Calculated properties

Sr8As5Te (space group I-4) by r2SCAN+rVV10 → average volume per atom 31 Å3/atom
Zr4Ru3Rh (space group Pmmm) by DFT (r2SCAN) → average volume per atom 17 Å3/atom
NbNiRuCu (space group Pmmm) by DFT (r2SCAN) → average volume per atom 13 Å3/atom
FeCo5 (space group C2/m) by DFT (r2SCAN) → average volume per atom 11 Å3/atom